First-principles data

Calculations on the (10-11) facet of La5Ge3 [P63/mcm] (La-terminated, with Ge beneath) with r²SCAN yield a perpendicular relaxation of the outermost lanthanum atoms away from the slab's central plane of -0.30 angstrom.